Simulation summary

Formula  System  Method  Remark  min. E_seg, E(most stable segregation site) − E(most stable site in bulk Rh) [eV]
Cl at the Σ11 (113) symmetric tilt boundary about [1-10] in fcc Rh  1.19 solutes per nm² of boundary  GGA-PBEsol  the same calculation in r2SCAN missed its lab check  -0.80